Calculations on the band of the Si-O stretch of O bonded to Ga and Si (one mode per cell) at the reacting site before the step O-Si(SiCl3)Cl2* + H2O → O-Si(SiCl3)Cl(OH)* + HCl (earlier: Si2Cl6 binds at O-H and loses Cl as HCl; SiCl3 = trichlorosilyl) on amorphous InGaZnO4 with 6.9 OH per nm² (1.2 nm² cell) with PBEsol (remark: not checked against measurements; one small patch, and a learned potential made the glass) yield a surface-normal component of the infrared intensity per cell of 71 km/mol.
Calculations on a free-standing 0.93 nm diameter [100] nanowire of W2N (I41/amd, #141) (24 atoms per unit cell, composition W16N8, T = 300 K, transport along the wire axis) with r2SCAN (remark: not checked against measurements) yield a ballistic Landauer conductance of 4.10 G₀, a ballistic conductance per unit cross-sectional area of 0.471 ×10¹⁵ S/m², a ballistic conductance per unit area normalised by its bulk value of 0.536 and a CRTA conductivity divided by the bulk value at identical τ of 0.426.